At the B2GP-PLYP-D3(BJ)//ωB97X-D3(BJ) level, gaseous c-C4F6 (name: hexafluorocyclobutene) (remark: not checked against measurements) shows an anion vertical detachment energy of 2.16 eV.

At the ωB97M-V//ωB97X-D3(BJ) level, gaseous NClBr (name: bromochloronitrogen) (remark: not checked against measurements; spin-contaminated) shows an anion vertical detachment energy (the anion is in loosely held pieces) of 3.67 eV.

According to ωB97M-V//ωB97X-D3(BJ), gaseous PtMe2 (name: dimethylplatinum) (remark: not checked against measurements; spin-contaminated) has an anion vertical detachment energy of 1.96 eV.

At the r2SCAN-D4//ωB97X-D3(BJ) level, gaseous LaCp2 (name: bis(cyclopentadienyl)lanthanum) (remark: not checked against measurements; a ground state's spin is unsure; not a one-electron transition, so may not be a spectrum's first strong band) shows an anion vertical detachment energy of 0.49 eV.

At the PBE0-D3(BJ)//ωB97X-D3(BJ) level, gaseous AlF3(NHMe2) (name: (dimethylamine)trifluoroaluminium) (remark: not checked against measurements; the ion is at best metastable) shows an anion vertical detachment energy (the anion is in loosely held pieces) of 2.60 eV.

At the r2SCAN-D4//ωB97X-D3(BJ) level, gaseous Co(O)H2 (name: dihydridooxocobalt) (remark: not checked against measurements; the double hybrid and the other functionals disagree; a ground state's spin is unsure) shows an anion vertical detachment energy of 2.15 eV.

At the B2GP-PLYP-D3(BJ)//ωB97X-D3(BJ) level, gaseous Ni(MeCp)2 (name: bis(methylcyclopentadienyl)nickel) (remark: not checked against measurements; the double hybrid and the other functionals disagree) shows an anion vertical detachment energy of 2.06 eV.

At the r2SCAN-D4//ωB97X-D3(BJ) level, gaseous Ru(allyl) (name: (allyl)ruthenium) (remark: not checked against measurements; a ground state's spin is unsure; lacks the spin-orbit correction; not a one-electron transition, so may not be a spectrum's first strong band) shows an anion vertical detachment energy of 0.48 eV.

According to ωB97M-V//ωB97X-D3(BJ), gaseous Ru(CO)(PF3) (name: carbonyl(trifluorophosphine)ruthenium) (remark: not checked against measurements) has an anion vertical detachment energy of 2.30 eV.

At the ωB97M-V//ωB97X-D3(BJ) level, gaseous Te(CF3)Cl (name: chloro(trifluoromethyl)tellurium) (remark: not checked against measurements; spin-contaminated) shows an anion vertical detachment energy of 3.67 eV.

According to B2GP-PLYP-D3(BJ)//ωB97X-D3(BJ), gaseous FeF2(CO)4 (name: tetracarbonyldifluoroiron) (remark: not checked against measurements; spin-contaminated) has an anion vertical detachment energy (the anion is rearranged) of 3.75 eV.

At the B2GP-PLYP-D3(BJ)//ωB97X-D3(BJ) level, gaseous CoCl(NH2) (name: amidochlorocobalt) (remark: not checked against measurements; spin-contaminated) shows an anion vertical detachment energy of 1.77 eV.